Simulation summary

According to DFT (r2SCAN), Mo5P4 (space group I4/m) has a Bader partial charge averaged over Mo sites of 0.65 e and a Bader partial charge averaged over P sites of -0.81 e.
According to DFT (r2SCAN), TiRh2Pd (space group P4/mmm) has a Bader partial charge averaged over Ti sites of 1.56 e, a Bader partial charge averaged over Rh sites of -0.52 e and a Bader partial charge averaged over Pd sites of -0.51 e.
At the DFT (r2SCAN) level, GeSi15 (space group P1) shows a Bader partial charge averaged over Ge sites of -0.39 e and a Bader partial charge averaged over Si sites of 0.03 e.
According to DFT (r2SCAN), LaPd2 (space group P6/mmm) has a Bader partial charge averaged over La sites of 1.63 e and a Bader partial charge averaged over Pd sites of -0.81 e.
At the r2SCAN+rVV10 level, PtNb8Se20 (space group C2/m) shows a Bader partial charge averaged over Pt sites of -0.10 e, a Bader partial charge averaged over Nb sites of 1.58 e and a Bader partial charge averaged over Se sites of -0.63 e.
According to r2SCAN+rVV10, LaMgBi3 (space group Pbcm) has a Bader partial charge averaged over La sites of 1.44 e, a Bader partial charge averaged over Mg sites of 1.48 e and a Bader partial charge averaged over Bi sites of -0.97 e.
According to DFT (r2SCAN), Nb2SbO6 (space group C2/c) has a Bader partial charge averaged over Nb sites of 2.71 e, a Bader partial charge averaged over Sb sites of 2.00 e and a Bader partial charge averaged over O sites of -1.24 e.
According to DFT (r2SCAN), YFe4In (space group F-43m) has a Bader partial charge averaged over Y sites of 1.52 e, a Bader partial charge averaged over Fe sites of -0.33 e and a Bader partial charge averaged over In sites of -0.19 e.
According to r2SCAN+U, CsMnP6O18 (space group P-1) has a Bader partial charge averaged over Cs sites of 0.95 e, a Bader partial charge averaged over Mn sites of 2.15 e, a Bader partial charge averaged over P sites of 3.86 e and a Bader partial charge averaged over O sites of -1.46 e.
At the DFT (r2SCAN) level, Ti3Co2Ni (space group P-3m1) shows a Bader partial charge averaged over Ti sites of 1.31 e, a Bader partial charge averaged over Co sites of -1.30 e and a Bader partial charge averaged over Ni sites of -1.32 e.
According to DFT (r2SCAN), Pd4Au3Pb (space group I4/mmm) has a Bader partial charge averaged over Pd sites of -0.03 e, a Bader partial charge averaged over Au sites of -0.19 e and a Bader partial charge averaged over Pb sites of 0.70 e.
According to DFT (r2SCAN), CrNiRh2 (space group Pmmm) has a Bader partial charge averaged over Cr sites of 0.91 e, a Bader partial charge averaged over Ni sites of 0.10 e and a Bader partial charge averaged over Rh sites of -0.50 e.
According to r2SCAN+rVV10, La6Bi2AsSe3 (space group C2/m) has a Bader partial charge averaged over La sites of 1.57 e, a Bader partial charge averaged over Bi sites of -1.58 e, a Bader partial charge averaged over As sites of -1.83 e and a Bader partial charge averaged over Se sites of -1.47 e.
At the DFT (r2SCAN) level, RbGeIO6 (space group P312) shows a Bader partial charge averaged over Rb sites of 0.91 e, a Bader partial charge averaged over Ge sites of 2.53 e, a Bader partial charge averaged over I sites of 3.60 e and a Bader partial charge averaged over O sites of -1.17 e.
According to DFT (r2SCAN), LaAu4In2 (space group I4/mmm) has a Bader partial charge averaged over La sites of 1.71 e, a Bader partial charge averaged over Au sites of -0.74 e and a Bader partial charge averaged over In sites of 0.63 e.
At the r2SCAN+rVV10 level, Cu3WTe4 (space group P-43m) shows a Bader partial charge averaged over Cu sites of 0.16 e, a Bader partial charge averaged over W sites of 0.78 e and a Bader partial charge averaged over Te sites of -0.31 e.
At the DFT (r2SCAN) level, La8Si5As (space group I-4) shows a Bader partial charge averaged over La sites of 1.39 e, a Bader partial charge averaged over Si sites of -1.87 e and a Bader partial charge averaged over As sites of -1.74 e.
According to DFT (r2SCAN), Y2Pd5Cu5 (space group Pmmm) has a Bader partial charge averaged over Y sites of 1.83 e, a Bader partial charge averaged over Pd sites of -0.65 e and a Bader partial charge averaged over Cu sites of -0.08 e.
According to r2SCAN+rVV10, MgIn2Te4 (magnesium indium telluride) (space group R-3m) has a Bader partial charge averaged over Mg sites of 1.64 e, a Bader partial charge averaged over In sites of 0.81 e and a Bader partial charge averaged over Te sites of -0.82 e.
At the DFT (r2SCAN) level, TiRh2Zn (space group P4/mmm) shows a Bader partial charge averaged over Ti sites of 1.52 e, a Bader partial charge averaged over Rh sites of -0.91 e and a Bader partial charge averaged over Zn sites of 0.29 e.
According to DFT (r2SCAN), RbGdP4O12 (space group P21/c) has a Bader partial charge averaged over Rb sites of 0.91 e, a Bader partial charge averaged over Gd sites of 2.36 e, a Bader partial charge averaged over P sites of 3.87 e and a Bader partial charge averaged over O sites of -1.56 e.
According to r2SCAN+rVV10, CsScUSe5 (space group Cmcm) has a Bader partial charge averaged over Cs sites of 0.80 e, a Bader partial charge averaged over Sc sites of 1.81 e, a Bader partial charge averaged over U sites of 1.95 e and a Bader partial charge averaged over Se sites of -0.91 e.
At the r2SCAN+rVV10 level, YTeCl (space group Pmmn) shows a Bader partial charge averaged over Y sites of 1.98 e, a Bader partial charge averaged over Te sites of -1.22 e and a Bader partial charge averaged over Cl sites of -0.76 e.
At the DFT (r2SCAN) level, MgAg2Zn10 (space group Fmmm) shows a Bader partial charge averaged over Mg sites of 1.58 e, a Bader partial charge averaged over Ag sites of -0.49 e and a Bader partial charge averaged over Zn sites of -0.06 e.
At the r2SCAN+rVV10 level, CdPdCl4 (space group P21/c) shows a Bader partial charge averaged over Cd sites of 1.21 e, a Bader partial charge averaged over Pd sites of 0.70 e and a Bader partial charge averaged over Cl sites of -0.48 e.
At the DFT (r2SCAN) level, LaMnN3 (space group C2/m) shows a Bader partial charge averaged over La sites of 1.92 e, a Bader partial charge averaged over Mn sites of 1.20 e and a Bader partial charge averaged over N sites of -1.04 e.
According to DFT (r2SCAN), Cs3NbF8 (space group P63mc) has a Bader partial charge averaged over Cs sites of 0.93 e, a Bader partial charge averaged over Nb sites of 3.15 e and a Bader partial charge averaged over F sites of -0.74 e.
According to DFT (r2SCAN), YMnAl2 (space group Cmcm) has a Bader partial charge averaged over Y sites of 1.54 e, a Bader partial charge averaged over Mn sites of -0.96 e and a Bader partial charge averaged over Al sites of -0.29 e.
According to r2SCAN+rVV10, TlAgPbAs2S5 (space group P-1) has a Bader partial charge averaged over Tl sites of 0.65 e, a Bader partial charge averaged over Ag sites of 0.40 e, a Bader partial charge averaged over Pb sites of 1.12 e, a Bader partial charge averaged over As sites of 0.81 e and a Bader partial charge averaged over S sites of -0.76 e.
At the DFT (r2SCAN) level, Sc4ZrNi2Bi (space group I4/mcm) shows a Bader partial charge averaged over Sc sites of 1.32 e, a Bader partial charge averaged over Zr sites of 0.93 e, a Bader partial charge averaged over Ni sites of -2.09 e and a Bader partial charge averaged over Bi sites of -2.03 e.
At the DFT (r2SCAN) level, Ba2Ti6O11N2 (space group C2/m) shows a Bader partial charge averaged over Ba sites of 1.64 e, a Bader partial charge averaged over Ti sites of 2.26 e, a Bader partial charge averaged over O sites of -1.26 e and a Bader partial charge averaged over N sites of -1.53 e.
At the DFT (r2SCAN) level, Ta3FeAl2C (space group Fd-3m) shows a Bader partial charge averaged over Ta sites of 0.94 e, a Bader partial charge averaged over Fe sites of -2.53 e, a Bader partial charge averaged over Al sites of 0.90 e and a Bader partial charge averaged over C sites of -2.09 e.